Calculated properties

Calculations on bis(cyclopentadienyl)cobalt adsorbed on a full inhibitor layer of acetic acid (bound by AcOH + OH* → C2H3O2* + H2O; 3.4 per nm²) on amorphous SiO$_{2}$ with 4.1 OH per 100 Å² of surface (1.45 nm² periodic slab model) with r²SCAN+rVV10 (remark: not checked against measurements; one patch of a glass that a learned potential made; the slab has a lower form) yield a molecular adsorption energy (negative if bound) of -0.61 eV.